Calculated properties

With DFT-PBEsol, we obtain for monoclinic HgSbTeI (Cm) a bulk modulus of 20 GPa.
Calculations on monoclinic ordered Al1.5Ga0.5GeO5 (Cm) with MACE-MPA-0+D3(BJ) (machine-learned potential) yield an energy of formation of -2.52 eV per atom.
Calculations on a (010)-oriented surface of monoclinic magnesium silver indium sulfide (Mg2AgInS4) (Cm) (slab thickness = 8.1 Å) with DFT-PBEsol yield a surface energy of 0.48 J/m².
Calculations on a sheet of SnZnSe2 (P63mc) (1 layer) with HSE06+D3(BJ) yield a calculated smallest direct gap of 2.128 eV.
With LDA (VWN), we obtain for cubic Ta2MoOs intermetallic (Fm-3m) a density of states within about 0.4 eV of the Fermi level of 0.334 states/eV per atom.
With DFT-PBEsol, we obtain for monoclinic Pd19PtAl8 intermetallic (C2) a density of states within about 0.4 eV of the Fermi level of 0.371 states/eV per atom.
Calculations on a neutral indium-on-arsenic antisite defect (site 5 of 5) in monoclinic ordered In0.875Ga0.125As0.875Sb0.125 (Cm) (supercell size: 32 atoms, reference: pure elements) with DFT-PBEsol (remark: doubtful) yield a defect formation energy of 1.86 eV.
With DFT (LDA), we obtain for the (101) surface of RbMnP (P4/nmm) (14.5 Å film) a density of states within about 0.2 eV of the Fermi level of 0.734 states/eV per atom and a largest spin moment on one atom of 2.749 μB.